Computed values

SevenNet-l3i5 (machine-learned potential) gives a substitutional Se impurity at the Te site (SeTe) (site 2 of 4) in monoclinic Cd5STe4 (space group Cm, #8) (1-in-12 replacement) a substitution energy of -0.29 eV.